RPBE//r2SCAN+rVV10 predicts that a neutral Te atom on As's site in clean GaAs(111)B-2×2 (1.66 nm² cell) (remark: r2SCAN+rVV10 missed its lab check; the dopant has lost some of that site's bonds) has an E_seg from atomic layer 5 to a surface-layer site carrying an adatom (negative if favourable) of -0.43 eV.